{"formula": "clean (110) surface of molybdenum", "case": "Br atom (bonded to 3 Mo of the surface) of adsorbed atomic Br, surface concentration Γ = 0.89 nm⁻²", "xc": "PBEsol ΔSCF on r2SCAN+rVV10 geometries", "core-level Br 3d5/2 binding energy (from the Fermi level, calibrated to one measured line) [eV]": 69.73}
{"formula": "clean (111) surface of copper", "case": "Br atom (in BrGa; bonded to Ga) of reacted GaBr3 (split into BrGa (on Cu) and 2 × Br (on Cu)), surface concentration Γ = 1.14 nm⁻²", "xc": "PBEsol ΔSCF on r2SCAN+rVV10 geometries", "remark": "its lab check passed, but had no case like this; other products may be lower; a charge-transfer final state, so the main line may lie higher", "core-level Br 3d5/2 binding energy (from the Fermi level, calibrated to one measured line) [eV]": 68.92}
{"formula": "(101)-oriented α-cristobalite SiO₂ with a single-silanol surface concentration of 4.9 × 10¹⁴ cm⁻²", "case": "Br atom (bonded to Ga; accepting an H bond from O; one of 3 alike) of intact adsorbed GaBr3, surface concentration Γ = 0.61 nm⁻²", "xc": "HSE06 ΔSCF on r2SCAN+rVV10 geometries", "remark": "its lab check passed, but had no case like this", "core-level Br 3d5/2 binding energy (from the vacuum level of the adsorbate-free surface, calibrated to one measured line) [eV]": 75.20}
{"formula": "pristine monoclinic HfO₂(1̄11)", "case": "Br atom (bonded to 2 Hf of the surface) of reacted Br2 (split into Br (on Hf) and Br (on O)), surface concentration Γ = 0.76 nm⁻²", "xc": "HSE06 ΔSCF on r2SCAN+rVV10 geometries", "remark": "its lab check passed, but had no case like this; other products may be lower", "core-level Br 3d5/2 binding energy (from the vacuum level of the adsorbate-free surface, calibrated to one measured line) [eV]": 73.71}
{"formula": "fluorinated ZnO(101̄0) (wurtzite) with F at 11.9 per nm²", "case": "Br atom (bonded to 2 Zn of the surface; accepting an H bond from O) of reacted HBr (split into Br (on Zn) and H (on O)), surface concentration Γ = 0.75 nm⁻²", "xc": "PBEsol ΔSCF on r2SCAN+rVV10 geometries", "remark": "its lab check passed, but had no case like this; the surface is metastable, as it has a lower form; other products may be lower", "core-level Br 3d5/2 binding energy (from the vacuum level of the adsorbate-free surface, calibrated to one measured line) [eV]": 75.34}
{"formula": "bare anatase-phase TiO₂ (101) substrate", "case": "Br atom (bonded to H, and to Ti of the surface) of intact adsorbed HBr, surface concentration Γ = 0.86 nm⁻²", "xc": "HSE06 ΔSCF on r2SCAN+rVV10 geometries", "remark": "its lab check passed, but had no case like this; at best metastable, as a reacted form is lower", "core-level Br 3d5/2 binding energy (from the vacuum level of the adsorbate-free surface, calibrated to one measured line) [eV]": 76.83}
{"formula": "amorphous InGaZnO4 with 6.9 OH per nm²", "case": "Br atom (in Br2HOSn; bonded to Sn; one of 2 alike) of the adsorbed product of the step O-SnBr3* + H2O → O-SnBr2(OH)* + HBr (earlier: SnBr4 binds at O-H and loses Br as HBr), coverage 0.86 per nm²", "xc": "HSE06 ΔSCF on r2SCAN+rVV10 geometries", "remark": "its lab check passed, but had no case like this; one small patch, and a learned potential made the glass; the surface is metastable, as it has a lower form; the product may have lower forms", "core-level Br 3d5/2 binding energy (from the vacuum level of the adsorbate-free surface, calibrated to one measured line) [eV]": 73.84}